formula; symmetry; case; theory; remark; principal ⁶⁹Ga hyperfine value (smallest in size) [MHz]; principal ⁶⁹Ga hyperfine value (middle in size) [MHz]; principal ⁶⁹Ga hyperfine value (largest in size) [MHz]
wurtzite GaN; P63mc; Fe on Ga's site next to Si on Ga's site, charge +1, spin 5/2, about C1 symmetry, nucleus: Ga with 4 N at 1.93 to 2.01 Å, 3.15 Å from the atom with the most spin; HSE06; the isotropic part lacks core polarization; 5.82; 6.64; 9.18